Simulation summary

| compound | system | functional | remark | segregation energy from the same sort of site in bulk RuAl (negative if bound) at the most stable site [eV] |
|---|---|---|---|---|
| silicon incorporated on aluminum sites at the Σ9 symmetric tilt GB (plane (221), rotation axis [1-10]) in CsCl-type RuAl | with 1.25 solute atoms per square nanometre | RPBE | not checked against measurements | -0.32 |